Computed values

With optB86b-vdW, we obtain for Ni$_{5}$SiAs in P4/mmm (using the Ni$_{5}$GaAs cell parameters) an average DOS within approximately ±0.2 eV of the Fermi level of 0.614 states/eV per atom.
With HLE16, we obtain for PtPdRb$_{4}$Se$_{4}$ in C2/m a calculated E$_{gap}$ of 0.98 eV.
Calculations on TaTiSi in P4/nmm with MVS yield an average DOS within approximately ±0.2 eV of the Fermi level of 0.510 states/eV per atom.
With PET-OMat-S (machine-learned potential), we obtain for Pt$_{3}$Ta$_{2}$ in I4/mmm a K$_{0}$ of 224 GPa.
Calculations on AgZn5 in P-62m with rVV10 yield an average DOS within approximately ±0.4 eV of the Fermi level of 0.238 states/eV per atom.
Calculations on Pb$_{2}$Fe in Fmmm with DFT (LDA) yield an average DOS within approximately ±0.4 eV of the Fermi level of 0.770 states/eV per atom and a max. atomic spin moment m$_{s}$ of 2.592 Bohr magnetons.
With PET-MAD-S 1.6 (machine-learned potential), we obtain for Sc$_{2}$AgLiS$_{4}$ in I$\bar{4}$ a V/N of 23.5 Å³ per atom.
Calculations on Ga$_{2}$MoVZr$_{2}$ in P$\bar{4}$m2 with DFT (LDA) yield a calculated E$_{gap}$ of 0.00 eV.
Calculations on L10 IrV in P4/mmm (+1.8% [110]/[001] shear strain) with DFT (LDA) yield an average DOS within approximately ±0.2 eV of the Fermi level of 1.104 states/eV per atom and a mean Fermi velocity ⟨v$_{F}$⟩ of 4.397 10⁵ m/s.
Calculations on ordered Zr$_{0.75}$Ti$_{0.25}$Se$_{2}$ in R$\bar{3}$m with r²SCAN+D3(BJ) yield a density of 5.204 g/cm^3, a mean nearest-neighbour distance of 2.623 angstrom, a lattice constant a of 7.465 angstrom, a c-axis lattice parameter of 18.91 angstrom and a mean bond length between the Se site and its 3 nearest neighbours of 2.656 angstrom.
Calculations on A15 V3Ge in Pm-3n (-1.5% uniaxial strain along [001]) with PET-OMAD-S (machine-learned potential) yield a lowest optical-branch frequency at the BZ center (negative for an imaginary mode) of 136.8 cm⁻¹.
Calculations on RuMo$_{2}$ in P$\bar{3}$m1 with WC yield a calculated E$_{gap}$ of 0.00 eV.